Relaxed structures from a DFT study of Ga on Al's site next to a vacancy of Al in AlN (P63mc)

They can include metastable forms, forms that only their symmetry keeps from distorting, and reference structures, such as a clean host or a free molecule. Many lattices were held, and may come from another functional. Learned potentials proposed many of the starting structures, and made any amorphous part.

A supercell with the defect (78 Al, 1 Ga and 80 N atoms, charge -1, net moment 2 μB), relaxed in HSE06:
159
Lattice="-12.4285 0 0 6.2142 -5.3817 9.9579 -1.5536 13.4542 0" pbc="T T T"
Al -12.423 1.8 0.004
Al -9.31 1.801 0.004
Al -6.226 1.784 0.018
Al -10.874 4.489 0
Al -7.765 4.487 0.004
Al -9.318 7.181 0.001
Al -6.213 7.18 0.003
Al -7.767 9.874 0.001
Al -4.661 9.87 0.001
Al -6.225 12.55 0.017
Al -3.109 12.552 0.006
Al -9.303 12.561 0.054
N -10.879 9.619 1.817
N -4.633 -0.906 1.909
N -1.553 -0.905 1.907
N -11.082 -0.78 1.887
N -7.637 -0.82 1.852
N -9.314 1.81 1.903
N -6.205 1.822 1.911
N -3.101 1.791 1.894
N 0.005 1.805 1.906
N -10.872 4.493 1.903
N -7.764 4.495 1.905
N -4.653 4.491 1.891
N -1.556 4.483 1.887
N -9.312 7.175 1.903
N -6.211 7.18 1.904
N -3.105 7.175 1.899
N -0.006 7.169 1.899
N -7.755 9.866 1.899
N -4.655 9.864 1.903
N -1.559 9.859 1.902
Al -7.764 0.862 2.487
Al -4.668 0.891 2.478
Al -1.548 0.895 2.487
Al -10.851 0.952 2.537
Al -9.314 3.594 2.491
Al -6.207 3.594 2.486
Al -3.108 3.582 2.477
Al -0.001 3.599 2.485
Al -10.872 6.287 2.49
Al -7.761 6.281 2.492
Al -4.659 6.277 2.482
Al -1.558 6.269 2.482
Al -9.275 8.971 2.521
Al -6.211 8.977 2.492
Al -3.113 8.963 2.492
Al -0.042 8.953 2.529
Al -1.593 11.622 2.545
Al -7.8 11.683 2.487
Al -4.663 11.659 2.498
N -6.209 -1.796 4.396
N -3.106 -1.793 4.397
N -0.018 -1.801 4.419
N -7.769 0.907 4.397
N -4.659 0.897 4.386
N -1.552 0.897 4.391
N 1.551 0.91 4.416
N -9.322 3.591 4.392
N -6.211 3.594 4.389
N -3.106 3.587 4.381
N 0 3.592 4.386
N -7.767 6.281 4.392
N -4.659 6.28 4.384
N -1.553 6.275 4.381
N 1.554 6.28 4.39
N -9.319 8.966 4.402
N -6.214 8.971 4.393
N -3.106 8.97 4.389
N -0.012 8.958 4.405
N -9.349 -1.808 4.614
Al -7.802 -0.915 4.942
Al -4.67 -0.899 4.975
Al -1.56 -0.895 4.994
Al 1.565 -0.909 4.991
Al -9.313 1.79 4.989
Al -6.218 1.789 4.968
Al -3.11 1.79 4.97
Al -0.002 1.798 4.987
Al -7.767 4.483 4.972
Al -4.659 4.484 4.97
Al -1.554 4.483 4.971
Al 1.555 4.485 4.979
Al -9.323 7.178 4.983
Al -6.213 7.179 4.976
Al -3.104 7.176 4.971
Al -0.001 7.171 4.986
Al -7.773 9.879 4.983
Al -4.66 9.87 4.978
Al -1.552 9.864 5.003
Al 1.547 9.884 4.991
N -6.217 -3.588 6.882
N -3.104 -3.584 6.871
N 0 -3.591 6.893
N 3.105 -3.632 6.913
N -7.745 -0.883 6.89
N -4.656 -0.896 6.881
N -1.561 -0.894 6.89
N 1.516 -0.877 6.913
N -6.209 1.797 6.874
N -3.106 1.791 6.872
N -0.006 1.804 6.886
N 3.106 1.797 6.89
N -7.768 4.481 6.869
N -4.656 4.483 6.869
N -1.552 4.483 6.866
N 1.554 4.486 6.88
N -9.321 7.168 6.879
N -6.211 7.175 6.877
N -3.101 7.178 6.863
N -0.002 7.167 6.879
Al 3.104 -1.796 7.385
Al -6.217 -1.788 7.465
Al -3.11 -1.793 7.472
Al -0.007 -1.794 7.484
Al -7.763 0.894 7.463
Al -4.661 0.897 7.464
Al -1.554 0.898 7.472
Al 1.547 0.901 7.476
Al -6.214 3.586 7.451
Al -3.1 3.584 7.453
Al -0.002 3.594 7.471
Al 3.107 3.588 7.469
Al -7.769 6.273 7.455
Al -4.648 6.281 7.451
Al -1.555 6.276 7.468
Al 1.552 6.28 7.473
Al -6.213 8.979 7.455
Al -3.109 8.968 7.473
Al -0.003 8.958 7.486
Al 3.109 8.962 7.478
N -4.654 -4.438 9.344
N 3.106 -1.797 9.338
N -6.217 3.589 9.349
N -3.093 3.581 9.347
N -7.8 6.252 9.344
N -4.613 6.258 9.341
N -1.545 6.268 9.349
N -1.561 -4.478 9.354
N 1.545 -4.493 9.384
N 4.671 -4.491 9.382
N -6.21 -1.79 9.371
N -3.105 -1.784 9.373
N -0.007 -1.798 9.381
N -4.658 0.904 9.369
N -1.551 0.901 9.372
N 1.552 0.903 9.377
N 4.662 0.904 9.369
N 0.003 3.589 9.37
N 3.105 3.587 9.37
N 1.552 6.279 9.371
Al 3.105 -3.586 9.943
Al 1.559 -0.904 9.939
Al 4.653 -0.9 9.933
Al -4.648 4.484 9.906
Ga -6.188 7.169 9.94
Al -6.214 1.799 9.953
Al 3.107 1.793 9.954
Al 4.661 4.478 9.954
